DFT results

Task: estimate the rigid-ion Morse (force field) result for BaSrZr<sub>2</sub>O<sub>6</sub> (I-42m, tetragonal).
Answer: Voigt–Reuss–Hill shear modulus 97.78 GPa, modulus of elasticity (Hill average) 243.3 GPa, C<sub>11</sub> 252.8 GPa, C<sub>12</sub> 99.74 GPa, C<sub>13</sub> 87.91 GPa and C<sub>33</sub> 387.3 GPa

Task: estimate the DFT-LDA result for a neutral Sc vacancy (site 1 of 2) in Sc2InN3 (P-3m1) (36-atom cell, from the pure elements) (remark: doubtful: it includes the strain energy of another functional's geometry).
Answer: defect formation enthalpy ΔH<sub>f</sub> 9.64 eV

As measured, GeSe (Pnma) has a band gap of 1.16 eV (orthorhombic).
Q: What does DFT-LDA give for alpha-GeSe (Pnma)?
A: The calculated largest spacing between adjacent energy levels near the Fermi level is 0.749 eV and the calculated occupied-unoccupied gap is 0.749 eV.

Task: estimate the DFT-LDA result for the (100) surface plane of IrPtSi<sub>2</sub> (Pmn2<sub>1</sub>, orthorhombic) (5.3 Å film).
Answer: work function φ 5.15 eV

Task: estimate the DFT (PBEsol) result for a neutral P interstitial in NaPdPSe4 (Fmmm) (28-atom cell).
Answer: maximum atomic displacement in the host lattice 2.044 Å

Q: What does DFT (PBEsol) give for the (100) surface plane of Cd<sub>4</sub>HgTe<sub>5</sub> (I-4, tetragonal) (5.1 Å film)?
A: The EA is 3.70 eV.

Task: estimate the PBE+D3 result for a substitutional Bi impurity at the Se site in Sn<sub>2</sub>S<sub>3</sub>Se (P2/m, monoclinic) (1 in 4).
Answer: calculated occupied-unoccupied gap 0.000 eV

Q: What does DFT (PBEsol) give for As substituting for S (site 1 of 2) in InPS4 (C2) (under +0.75% of biaxial strain in the (100) plane, 5% As)?
A: The a-axis length is 8.012 Å, the cell length b is 9.021 Å, the lattice parameter c is 5.645 Å, the d<sub>avg</sub> (doped site to nearest atom) is 2.306 Å and the per-atom volume change ΔV/V<sub>0</sub> is 0.272 %.